{"compound": "monoclinic CdF₂·H₂O", "space_group": "P2₁, no. 4", "method": "hybrid DFT (HSE06)", "theoretical minimum direct band gap [eV]": 5.66, "theoretical band gap in the presence of spin-orbit coupling [eV]": 5.65}
{"compound": "orthorhombic LaHfNbO₆", "space_group": "Pna2₁, no. 33", "method": "hybrid DFT (HSE06)", "theoretical minimum direct band gap [eV]": 5.25, "theoretical band gap in the presence of spin-orbit coupling [eV]": 5.23, "crystal density [g cm⁻³]": 7.01, "energy relative to competing phases [meV/atom]": 18}
{"compound": "triclinic BaLa₂O₄", "space_group": "P1, no. 1", "method": "HSEsol", "theoretical minimum direct band gap [eV]": 4.54, "theoretical band gap in the presence of spin-orbit coupling [eV]": 4.52, "crystal density [g cm⁻³]": 5.70, "energy relative to competing phases [meV/atom]": 46}
{"compound": "trigonal Bi₂NiO₆", "space_group": "P321, no. 150", "method": "r2SCAN+U", "theoretical minimum direct band gap [eV]": 0.32}